compound & system & functional & remark & mean bond length of O bound to 4 cations (at the surface) [Å] & mean Bader charge of O bound to 4 cations (at the surface) [e] & mean bond length of OH bound to 2 cations (at the surface) [Å] & mean Bader charge of OH bound to 2 cations (at the surface) [e] \\
\hline
substrate-free ZrO$_{2}$ film 5 cation layers thick, cut parallel to the (211) plane of the antipolar Pbca crystal & hkl in the 10.1 × 5.3 × 5.1 Å cell setting, 3 HF/91 Å² adsorbed on each face & r2SCAN+rVV10 & not checked against measurements & 2.19 & -1.34 & 2.20 & -0.69 \\